Simulation summary

Crystal, System, Method, Remark, Total EI cross section (200 eV) [Å²], Total EI cross section (500 eV) [Å²], Total EI cross section (1000 eV) [Å²]
gaseous SeF4, name: selenium tetrafluoride, binary-encounter-Bethe (BEB) theory on G0W0 levels//ωB97X-D3(BJ), not checked against measurements, 7.15, 4.72, 3.00
gaseous B(O)H, name: hydridooxoboron, binary-encounter-Bethe (BEB) theory on G0W0 levels//ωB97X-D3(BJ), not checked against measurements, 2.92, 1.79, 1.11